Crystal	Case	Method	Remark	O–N bond distance [angstrom]	Largest harmonic vibrational wavenumber with only the defect atoms free to move [cm⁻¹]	AIM charge q(O) of that atom [e]	AIM charge q(N) of that atom [e]
nitrogen substituting for oxygen in amorphous Ga2O3	charge +1, as N bonded to an O, with O bonded to Ga at 1.88 Å, Ga at 2.09 Å, and N bonded to Ga at 1.92 Å, Ga at 1.92 Å, Ga at 1.98 Å	r2SCAN meta-GGA	a learned potential made the glass	1.505	826	-0.88	-0.93